Calculated properties

- Pt(SO4)2 (C2/m), holes: r2SCAN+SOC (remark: The holes are so heavy that they may hop rather than move in bands, which the calculation assumes) highest power factor over relaxation time (300 K) 13 ×10¹⁰ W/(m K² s), highest power factor over relaxation time (600 K) 15 ×10¹⁰ W/(m K² s), highest power factor over relaxation time (900 K) 14 ×10¹⁰ W/(m K² s)
- Ca2Ga2Se2S3 (P-3m1), electrons: HSE06+SOC highest power factor over relaxation time (300 K) 2.4 ×10¹⁰ W/(m K² s), highest power factor over relaxation time (600 K) 6.0 ×10¹⁰ W/(m K² s), highest power factor over relaxation time (900 K) 9.3 ×10¹⁰ W/(m K² s)
- C12H12CdCl2N2O2 (P-1, No. 2), electrons as charge carriers: HSE06+SOC highest power factor over relaxation time (300 K) 5.4 ×10¹⁰ W/(m K² s), highest power factor over relaxation time (600 K) 8.3 ×10¹⁰ W/(m K² s), highest power factor over relaxation time (900 K) 9.1 ×10¹⁰ W/(m K² s)
- Bi2(SeO3)3 (P21/c), holes: r2SCAN+SOC (remark: The holes are so heavy that they may hop rather than move in bands, which the calculation assumes) highest power factor over relaxation time (300 K) 3.0 ×10¹⁰ W/(m K² s), highest power factor over relaxation time (600 K) 3.4 ×10¹⁰ W/(m K² s), highest power factor over relaxation time (900 K) 4.3 ×10¹⁰ W/(m K² s)
- cubic antiperovskite Ba3OSn, hole transport: r2SCAN+SOC (remark: The undoped crystal's own electrons and holes change the coefficient by 10 μV/K or more up to 10¹⁹ per cm³ at 300 K, up to 10²⁰ at 600 K and up to 10²⁰ at 900 K, and the second set's often at heavier doping and lower temperature too. Those values hang on the overlap, and on giving electrons and holes the same relaxation time. r2SCAN can close a real gap. HSE06 gives these bands a gap of 0.04 eV) highest power factor over relaxation time (300 K) 7.5 ×10¹⁰ W/(m K² s), highest power factor over relaxation time (600 K) 27 ×10¹⁰ W/(m K² s), highest power factor over relaxation time (900 K) 53 ×10¹⁰ W/(m K² s)
- La2Zr2O7 (C2/m), electrons: HSE06+SOC highest power factor over relaxation time (300 K) 3.0 ×10¹⁰ W/(m K² s), highest power factor over relaxation time (600 K) 8.1 ×10¹⁰ W/(m K² s), highest power factor over relaxation time (900 K) 14 ×10¹⁰ W/(m K² s)
- LiSr2NH2 (Pnma), electrons: HSE06+SOC highest power factor over relaxation time (300 K) 10 ×10¹⁰ W/(m K² s), highest power factor over relaxation time (600 K) 31 ×10¹⁰ W/(m K² s), highest power factor over relaxation time (900 K) 44 ×10¹⁰ W/(m K² s)
- CdHg2Se3 (Cc, No. 9), hole transport: r2SCAN+SOC (remark: The undoped crystal's own electrons and holes change the coefficient by 10 μV/K or more up to 10¹⁹ per cm³ at 300 K, up to 10²⁰ at 600 K and up to 10²⁰ at 900 K, and the second set's often at heavier doping and lower temperature too. Those values, of which some even have their sign reversed, hang on the gap, and on giving electrons and holes the same relaxation time. r2SCAN can close a real gap) highest power factor over relaxation time (300 K) 8.4 ×10¹⁰ W/(m K² s), highest power factor over relaxation time (600 K) 27 ×10¹⁰ W/(m K² s), highest power factor over relaxation time (900 K) 47 ×10¹⁰ W/(m K² s)
- α-O4SZn, electrons as charge carriers: r2SCAN+SOC highest power factor over relaxation time (300 K) 2.9 ×10¹⁰ W/(m K² s), highest power factor over relaxation time (600 K) 8.0 ×10¹⁰ W/(m K² s), highest power factor over relaxation time (900 K) 14 ×10¹⁰ W/(m K² s)
- Hg2(H4TeO6)(H6TeO6)·2H2O (P-1, No. 2), hole transport: HSE06+SOC highest power factor over relaxation time (300 K) 10 ×10¹⁰ W/(m K² s), highest power factor over relaxation time (600 K) 13 ×10¹⁰ W/(m K² s), highest power factor over relaxation time (900 K) 13 ×10¹⁰ W/(m K² s)
- AgAlHg2S4 (I-42m, No. 121), electrons as charge carriers: r2SCAN+SOC (remark: The undoped crystal's own electrons and holes change the coefficient by 10 μV/K or more up to 10¹⁸ per cm³ at 900 K, and the second set's often at heavier doping and lower temperature too. Those values hang on the gap, and on giving electrons and holes the same relaxation time. r2SCAN usually makes a gap too narrow. HSE06 gives these bands a gap of 1.55 eV) highest power factor over relaxation time (300 K) 1.5 ×10¹⁰ W/(m K² s), highest power factor over relaxation time (600 K) 4.0 ×10¹⁰ W/(m K² s), highest power factor over relaxation time (900 K) 7.3 ×10¹⁰ W/(m K² s)
- NaS2Tb (R-3m, No. 166), hole transport: r2SCAN+SOC highest power factor over relaxation time (with a coefficient of at least 100 microvolt per K, 300 K) 14 ×10¹⁰ W/(m K² s)